Q: What does r²SCAN give for TiAlLaSrO6 (space group I-4)?
A: The crystal density is 5.80 g/cm3 and the cohesive energy is 6.63 eV/atom.

Q: What does r²SCAN give for SnHf10La6Se6S20 (space group C2/m)?
A: The crystal density is 6.27 g/cm3, the cohesive energy is 5.76 eV/atom and the electronic density of states at the Fermi level N(E_F) is 0.292 per eV per atom.